- monoclinic V2TaWC4 (space group C2/m): PET-OMat-S (machine-learned potential) formation energy per atom -0.34 eV per atom
- orthorhombic ordered Al0.5Ga0.5P (space group Ima2): PET-OMAD-S (machine-learned potential) formation energy per atom -0.48 eV per atom
- tetragonal CuCo2Pd (space group P4mm): DFT-PBE formation energy per atom 0.05 eV per atom
- Ba2SrZr3O9 (space group Amm2): DFT-r2SCAN (remark: doubtful: it includes the strain energy of another functional's geometry) formation energy per atom -3.63 eV per atom
- monoclinic ordered Ge0.125Si0.875 (space group Pm): DFT (LDA) (remark: doubtful: it includes the strain energy of another functional's geometry) formation energy per atom 0.02 eV per atom
- rhombohedral Li2TaSbO6 (space group R3): DFT (LDA) (remark: doubtful: it includes the strain energy of another functional's geometry) formation energy per atom -2.51 eV per atom
- rhombohedral ordered Sb2S1.5Te1.5 (space group R3m): DFT (LDA) (remark: doubtful: it includes the strain energy of another functional's geometry) formation energy per atom -0.26 eV per atom
- NaBeAs (space group P63/mmc), started as P63mc: DFT-PBE formation energy per atom -0.39 eV per atom
- Co2Rh (space group P-3m1): PET-OMat-S (machine-learned potential) formation energy per atom 0.07 eV per atom
- trigonal Cd3SSe2 (space group P3m1): DFT (LDA) formation energy per atom -0.57 eV per atom
- rhombohedral ordered HgS0.2Te0.8 (space group R3m): LAK (remark: doubtful: it includes the strain energy of another functional's geometry) formation energy per atom 0.00 eV per atom
- trigonal Sn2Si6CGe7 (space group P3m1): DFT-r2SCAN (remark: doubtful: it includes the strain energy of another functional's geometry) formation energy per atom 0.25 eV per atom